Calculations on an O atom (bonded to 2 Ga and 1 Zn at 1.81 to 1.91 Å) in amorphous InGaZnO4 (cooled at 270 K/ps) (defect-free, quenched sample 3) with LAK on r²SCAN geometries (remark: such values missed their lab check; a learned potential made the glass) yield a quadrupole coupling C_Q of ¹⁷O of 4.38 MHz.